First-principles data

P on the Ga site (PGa) in gallium nitride (GaN) (charge state +2) was studied in GGA-PBEsol, where its distance between P and its 4 nearest N neighbours equals 1.70 Å and its spring constant along the P–N axis for each of the 4 nearest N atoms equals 12.2 eV/Å².

Within GGA-PBEsol, P on the Al site (PAl) in aluminum nitride (AlN) (q = -2, P displaced from the lattice site after relaxation) is found to have a distance r(P–N) to the 2 nearest N atoms adjacent to P or to its site before relaxation of 1.84 Å, a k_stretch(P–N) for the 2 nearest N neighbouring P or its starting site of 9.0 eV/Å², an interatomic distance from P to its 3rd nearest N among the neighbours of P and of its original site of 2.62 Å, a k_stretch(P–N) for the 3rd closest N to P among those adjacent to it or to its initial site of 1.3 eV/Å², a distance r(P–N) to the 4th nearest N (counting atoms neighbouring P or its site before relaxation) of 2.84 Å and a longitudinal spring constant between phosphorus and its 4th nearest nitrogen atom among the neighbors of its relaxed and initial positions of 2.0 eV/Å².